tetragonal Ag₄GeO₅ (space group I4); r2SCAN; mean Bader basin volume (Ag) 16.1 Å³; mean Bader basin volume (Ge) 7.3 Å³; mean Bader basin volume (O) 11.6 Å³
monoclinic NiCu₂F₆ (space group C2/m); r²SCAN+U; mean Bader basin volume (Cu) 8.8 Å³; mean Bader basin volume (Ni) 8.9 Å³; mean Bader basin volume (F) 12.3 Å³
hexagonal Mg₂Sc (space group P6/mmm); r2SCAN; mean Bader basin volume (Sc) 24.4 Å³; mean Bader basin volume (Mg) 16.9 Å³
Li6Cr2O7 (space group P-1); r²SCAN+U; mean Bader basin volume (Li) 3.0 Å³; mean Bader basin volume (Cr) 6.8 Å³; mean Bader basin volume (O) 14.2 Å³
tetragonal AlGa₂Sb₃ (space group I4̄m2); r²SCAN+rVV10; mean Bader basin volume (Ga) 20.6 Å³; mean Bader basin volume (Al) 10.1 Å³; mean Bader basin volume (Sb) 40.3 Å³
K2RaIrO4 (space group I-4m2); r2SCAN; mean Bader basin volume (K) 18.5 Å³; mean Bader basin volume (Ra) 27.2 Å³; mean Bader basin volume (Ir) 20.4 Å³; mean Bader basin volume (O) 15.3 Å³
cubic AgLuFr₂F₆ (space group Fm3̄m); r2SCAN; mean Bader basin volume (Fr) 36.6 Å³; mean Bader basin volume (Ag) 19.5 Å³; mean Bader basin volume (Lu) 11.6 Å³; mean Bader basin volume (F) 15.4 Å³
tetragonal In₄Rh₅Y (space group P4/mmm); r2SCAN; mean Bader basin volume (Y) 13.7 Å³; mean Bader basin volume (Rh) 19.2 Å³; mean Bader basin volume (In) 15.3 Å³
monoclinic AuBiSrSe₃ (space group P2₁/m); r²SCAN+rVV10; mean Bader basin volume (Sr) 18.7 Å³; mean Bader basin volume (Bi) 23.1 Å³; mean Bader basin volume (Au) 23.6 Å³; mean Bader basin volume (Se) 30.1 Å³
monoclinic Sc₄AuTeSe₂ (space group P2/m); r2SCAN; mean Bader basin volume (Au) 33.5 Å³; mean Bader basin volume (Sc) 11.7 Å³; mean Bader basin volume (Te) 35.7 Å³; mean Bader basin volume (Se) 30.1 Å³
orthorhombic Pt₆HfMg₅ (space group Cmmm); r2SCAN; mean Bader basin volume (Mg) 5.2 Å³; mean Bader basin volume (Hf) 12.1 Å³; mean Bader basin volume (Pt) 25.6 Å³
Sc3PdGe3 (space group C2/m); r2SCAN; mean Bader basin volume (Sc) 11.9 Å³; mean Bader basin volume (Pd) 20.8 Å³; mean Bader basin volume (Ge) 24.2 Å³
orthorhombic Bi₃Rh₄Sr₂ (space group Cmce); r2SCAN; mean Bader basin volume (Sr) 18.4 Å³; mean Bader basin volume (Rh) 22.1 Å³; mean Bader basin volume (Bi) 25.0 Å³
Sr5Mo2N7 (space group P-1); r2SCAN; mean Bader basin volume (Sr) 18.3 Å³; mean Bader basin volume (Mo) 12.6 Å³; mean Bader basin volume (N) 19.0 Å³
Fr2ThI6 (space group Fm-3m); r²SCAN+rVV10; mean Bader basin volume (Fr) 47.0 Å³; mean Bader basin volume (Th) 22.5 Å³; mean Bader basin volume (I) 52.4 Å³
orthorhombic Rh₆Zr₅Mg (space group Immm); r2SCAN; mean Bader basin volume (Mg) 5.7 Å³; mean Bader basin volume (Zr) 13.3 Å³; mean Bader basin volume (Rh) 22.6 Å³